First-principles data

Sn2CuCoZr2 (P3m1) by r²SCAN → visible light transmittance of a film 200 nm thick 0.00 %, localized surface plasmon resonance quality factor −ε1/ε2 at 555 nm 0.00, 555 nm reflectivity 49 %, difference in reflectivity between polarization directions at a wavelength of 555 nm 9 points
ZrCu2Te3 (C2/m) by r2SCAN+rVV10 → visible light transmittance of a film 200 nm thick 0.00 %, localized surface plasmon resonance quality factor −ε1/ε2 at 555 nm 0.00, 555 nm reflectivity 41 %, difference in reflectivity between polarization directions at a wavelength of 555 nm 5 points